DFT results

Calculations on PtCu5 (P4/mmm) with DFT (PBEsol) yield a mean density of states in a window of roughly ±0.2 eV centred on E_F of 0.356 states/eV per atom.
Calculations on BaIrRh₂In₄ (R3̄m, No. 166) ((112̄0) plane strained biaxially by +4.5%) with r2SCAN meta-GGA yield a mean density of states in a window of roughly ±0.2 eV centred on E_F of 0.554 states/eV per atom, an E_strain of 33.07 meV/atom and a mean biaxial stress (tension positive) of 4.621 GPa.
With MVS, we obtain for In (Im3̄m, No. 229) a mean density of states in a window of roughly ±0.2 eV centred on E_F of 0.449 states/eV per atom and a Fermi-surface average of v_F of 16.41 10⁵ m/s.
Calculations on GaSnBi (I4mm, No. 107) ((100) plane strained biaxially by +1%) with mBEEF yield a mean density of states in a window of roughly ±0.2 eV centred on E_F of 0.495 states/eV per atom and a Fermi-surface average of v_F of 11.12 10⁵ m/s.
Calculations on YPdAl₅ (P4/mmm, No. 123) (uniaxial strain ∥ [100]: +1%, transverse dimensions constant) with rVV10 yield a mean density of states in a window of roughly ±0.2 eV centred on E_F of 0.320 states/eV per atom, an E_strain of 0.946 meV/atom and a stress along the uniaxial loading direction (positive for tension) of 1.661 GPa.
With BEEF-vdW, we obtain for FePd₆Ni₂ (Fmmm, No. 69) a mean density of states in a window of roughly ±0.2 eV centred on E_F of 0.851 states/eV per atom, a spin polarization around the Fermi energy of -60.60 % and a largest local magnetic moment (spin contribution) of 3.164 Bohr magnetons.
With OFR2, we obtain for Li₈Si (I4/mmm, No. 139) a mean density of states in a window of roughly ±0.2 eV centred on E_F of 0.317 states/eV per atom.
Calculations on Sc₂FeGa₄Sn₂ (I4/mmm, No. 139) ((001) plane strained biaxially by +1.5%) with DFT-LDA yield a mean density of states in a window of roughly ±0.2 eV centred on E_F of 0.260 states/eV per atom, an E_strain of 4.629 meV/atom and a mean biaxial stress (tension positive) of 2.616 GPa.
Calculations on CaLaPd₂Si₄ (Amm2, No. 38) with N12 yield a mean density of states in a window of roughly ±0.2 eV centred on E_F of 0.416 states/eV per atom.
With MN12-SX, we obtain for cubic Pt₃Al ((110) plane strained biaxially by +1.6%) a mean density of states in a window of roughly ±0.2 eV centred on E_F of 0.489 states/eV per atom and a Fermi-surface average of v_F of 5.358 10⁵ m/s.
Calculations on TiTa3B4 (Pmm2) with r2SCAN+rVV10 yield a mean density of states in a window of roughly ±0.2 eV centred on E_F of 0.234 states/eV per atom.
With MS0, we obtain for CuAl₅ (P3̄m1, No. 164) a mean density of states in a window of roughly ±0.2 eV centred on E_F of 0.403 states/eV per atom.
With r2SCAN meta-GGA, we obtain for AgPd₄NiSn₂ (Amm2, No. 38) a mean density of states in a window of roughly ±0.2 eV centred on E_F of 0.438 states/eV per atom.
Calculations on Pt4Au2Ag3 (C2/m) with r2SCAN meta-GGA (remark: doubtful) yield a mean density of states in a window of roughly ±0.2 eV centred on E_F of 0.474 states/eV per atom.
Calculations on Zr2GeC MAX phase (P63/mmc) (+2.25% biaxial strain in the (0001) plane, other dimensions held) with WC yield a mean density of states in a window of roughly ±0.2 eV centred on E_F of 0.394 states/eV per atom.
Calculations on NdAlSi₂ (P3̄m1, No. 164) with GAM yield a mean density of states in a window of roughly ±0.2 eV centred on E_F of 2.230 states/eV per atom, a spin polarization around the Fermi energy of 88.19 % and a largest local magnetic moment (spin contribution) of 3.507 Bohr magnetons.
With vdW-DF2, we obtain for Rh8Cu (I4/mmm) (at 4 GPa) a mean density of states in a window of roughly ±0.2 eV centred on E_F of 2.011 states/eV per atom.
With SCAN, we obtain for Lu₃Ru₂Pt (P4/mmm, No. 123) a mean density of states in a window of roughly ±0.2 eV centred on E_F of 0.426 states/eV per atom.
Calculations on Y₂SnN (P6₃/mmc, No. 194) with SG4 yield a mean density of states in a window of roughly ±0.2 eV centred on E_F of 0.296 states/eV per atom.
With HSE06 hybrid DFT, we obtain for Hg₇Al (Fm3̄m, No. 225) (using the Au₇Al cell parameters) (remark: doubtful) a mean density of states in a window of roughly ±0.2 eV centred on E_F of 0.258 states/eV per atom.
Calculations on MgLa₂CoAg (P4/mmm, No. 123) with HSE06 hybrid DFT yield a mean density of states in a window of roughly ±0.2 eV centred on E_F of 0.424 states/eV per atom.
With DFT-LDA, we obtain for Ti₇Ni (Im3̄m, No. 229) a mean density of states in a window of roughly ±0.2 eV centred on E_F of 2.070 states/eV per atom.
With DFT (PBEsol), we obtain for Sc₄Li₃Zn (P4/mmm, No. 123) (using the Sc₄Pd₃Zn cell parameters) a mean density of states in a window of roughly ±0.2 eV centred on E_F of 1.250 states/eV per atom, a G_Hill of 28.22 GPa, a polycrystalline Young's modulus (Hill) of 74.50 GPa, a C11 of 91.04 GPa, a C12 of 60.82 GPa and a C13 of 58.29 GPa.
With DFT (PBEsol), we obtain for YCoF₆ (R3̄, No. 148) (remark: doubtful: the average over energy may be far from the value at the Fermi level itself, and can even change the other way) a mean density of states in a window of roughly ±0.2 eV centred on E_F of 0.887 states/eV per atom.